[rev-vdW-DF2//r2SCAN+rVV10] stepped silicon (001)-(2×1) surface, nonrebonded SB edge structure, all other surface sites capped by H, reaction PH3(g) → PH2* + H* (dissociative adsorption) at two neighbouring atoms of a step's edge (bare Si and bare Si), 4.73 nm² cell (remark: not checked against measurements): binding energy before reaction (negative if bound) = -1.01 eV, ΔE_rxn from the separated reactants to the product = -2.43 eV
[HSE06-D3(BJ)//r2SCAN+rVV10 with a ωB97M-V cluster correction] α-cristobalite SiO₂(101) surface with 4.9 single silanols/nm², etch step (*O)TiF3 + HF(g) → *OH + TiF4(g) (HF breaking the last Ti-O back bond; once the site has reacted with 2 HF; Ti in place of the reacting Si atom; the site also has a dative bond to *OH), 1.63 nm² cell (remark: not checked against measurements): binding energy of the reactant to the surface (negative if bound) = -0.51 eV, overall reaction energy (isolated reactants to isolated products) = 0.53 eV, relative energy of the adsorbed product state (separated reactants = 0) = -0.12 eV